Simulation summary

Formula & Space group & Case & Functional & Remark & Surface energy [J/m2] & expt. \\
\hline
wurtzite AlP & P63mc & (10-10) surface, 6.7 Å film & SevenNet-l3i5+D3(BJ) (machine-learned potential) & - & 1.07 & - \\
antifluorite Li2S & Fm-3m & (111) surface, 6.6 Å film & revPBE+D3(BJ) & doubtful: it includes the strain energy of another functional's geometry & 0.77 & - \\
(110)-oriented rock-salt CdTe surface & Fm-3m, #225 & 12.9 Å film & MACE-MPA-0 (machine-learned potential) & - & 0.24 & - \\
(001)-oriented CsI$_3$ surface & Pnma, #62 & 5.2 Å film & GGA-PBE & - & 0.05 & - \\
(110)-oriented chalcopyrite AgAlSe$_2$ surface & - & 4.3 Å film & r²SCAN & - & 0.37 & - \\
(11-20)-oriented In$_2$NP surface & P3m1, #156 & 7.8 Å film & PBE+D3 & doubtful: it includes the strain energy of another functional's geometry & 0.57 & - \\
Ta4WC5 & Immm & (010) surface, 8.8 Å film & PET-OMat-S (machine-learned potential) & - & 1.02 & - \\
(11-20)-oriented HfMoCN surface & P3m1, #156 & 5.9 Å film & GGA-PBEsol & - & 2.89 & - \\
Ti2NbN3 & I4/mmm & (001) surface, 12.8 Å film & PET-OMat-S (machine-learned potential) & - & 1.16 & - \\
(001)-oriented ReSTe surface & F-43m, #216 & 10.0 Å film & r²SCAN & doubtful: it includes the strain energy of another functional's geometry & 0.56 & - \\
(10-10)-oriented Zr$_2$AlN MAX phase surface & - & 5.6 Å film & GGA-PBEsol & doubtful: it includes the strain energy of another functional's geometry & 2.30 & - \\
(100)-oriented NbVO$_5$ surface & Pmn2$_1$, #31 & 3.7 Å film & r²SCAN & doubtful: it includes the strain energy of another functional's geometry & 0.56 & - \\
(111)-oriented PbF$_2$ surface & Fm-3m, #225 & 6.9 Å film & GGA-PBE & - & 0.18 & - \\
(11-20)-oriented WC-type ZrS surface & P-6m2, #187 & 6.9 Å film & PET-OMat-S (machine-learned potential) & - & 1.35 & - \\
(111)-oriented bcc Fe surface & - & 7.3 Å film & GGA-PBE & - & 2.76 & Fe (Im-3m): mean surface energy = 1.95 J/m² \\
(11-20)-oriented InBNAs surface & R3m, #160 & 3.5 Å film & PET-MAD-S 1.6 (machine-learned potential) & - & 0.64 & - \\
(110)-oriented RbKBrI surface & P4/mmm, #123 & 10.6 Å film & PBE+D3(BJ) & - & 0.18 & - \\
(100)-oriented FeNiB$_2$ surface & Pmn2$_1$, #31 & 9.2 Å film & GGA-PBEsol & doubtful: it includes the strain energy of another functional's geometry & 3.39 & - \\
monoclinic InGaO3 & C2/m & (100) surface, 12.7 Å film & LDA & doubtful: it includes the strain energy of another functional's geometry & 0.65 & - \\
(10-10)-oriented TiNbC$_2$ surface & R-3m, #166 & 5.4 Å film & PET-MAD-S 1.6 (machine-learned potential) & - & 3.89 & - \\
(001)-oriented MnP-type PtSi surface & - & 14.8 Å film & LDA & doubtful: it includes the strain energy of another functional's geometry & 1.82 & - \\
(010)-oriented double perovskite Sr$_2$ZnWO$_6$ surface & P2$_1$/c, #14 & 11.2 Å film & CHGNet 0.3.0 (machine-learned potential) & - & 0.95 & - \\
(11-20)-oriented Ga$_3$Al$_2$Sb$_5$ surface & R3m, #160 & 4.4 Å film & GGA-PBE & - & 0.39 & - \\
In2GaAs2Sb & Imm2 & (010) surface, 19.3 Å film & r2SCAN+D3(BJ) & doubtful: it includes the strain energy of another functional's geometry & 0.71 & - \\
Nb2W3Mo2 & C2/m & (100) surface, 14.8 Å film & PET-OMat-S (machine-learned potential) & - & 2.95 & - \\
(100)-oriented GaAl$_2$As$_3$ surface & Imm2, #44 & 4.0 Å film & GGA-PBEsol & - & 0.64 & - \\
(100)-oriented In$_5$N$_4$As surface & Imm2, #44 & 3.7 Å film & SevenNet-l3i5 (machine-learned potential) & - & 0.62 & - \\
(001)-oriented HfPdSi surface & Pnma, #62 & 11.3 Å film & PET-MAD-S 1.6 (machine-learned potential) & - & 2.54 & - \\
(11-20)-oriented GaAl$_3$Sb$_4$ surface & R3m, #160 & 8.7 Å film & BLYP+D3 & doubtful: it includes the strain energy of another functional's geometry & 0.70 & - \\
(100)-oriented Co$_2$HfSi$_2$ surface & I4/mmm, #139 & 7.4 Å film & LDA & doubtful: it includes the strain energy of another functional's geometry & 3.01 & - \\
(010)-oriented In$_2$GaAlN$_4$ surface & Cm, #8 & 8.4 Å film & PET-OMat-S (machine-learned potential) & - & 1.43 & - \\
(110)-oriented TaC surface & F-43m, #216 & 10.2 Å film & r²SCAN & - & 2.40 & TaC (phase not stated): mean surface energy = 1.29 J/m² (1373 K) \\